Simulation summary

Formula & Symmetry & Theory & Result \\
\hline
W6VFeSe16 & Amm2, no. 38 & r2SCAN & E_form -0.56 eV per atom \\
Al4Zn3Pd8Ge & Pm-3m, no. 221 & r2SCAN & V/N 14.2 Å^3/atom \\